Simulation summary

With HSE06@PBE, we obtain for Ga2Al3Sb5 [Cm] a theoretical widest gap near the Fermi level of 1.313 eV and a theoretical gap between filled and empty levels of 1.313 eV.
Calculations on BiSbSe2I2 [P2_1/m, no. 11] with PBE+D4 (remark: doubtful: it includes the strain energy of another functional's geometry) yield an energy of formation of -0.54 eV per atom.
Calculations on Ru2CuAg [P2/m, no. 10] with PET-OMAD-S (machine-learned potential) yield an energy of mixing from RuCu and RuAg in the R-3m structure of 30.40 meV/atom.
With PBE+D3(BJ), we obtain for Fe substituting for Mo (site 2 of 4) in Mo4S3Se2Te3 [P3m1] (1 in 12) a lattice constant a of 3.297 Å, a lattice constant c of 25.55 Å, a mean distance from the doped site to its 6 nearest neighbours of 2.523 Å and a change in volume per atom of -0.503 %.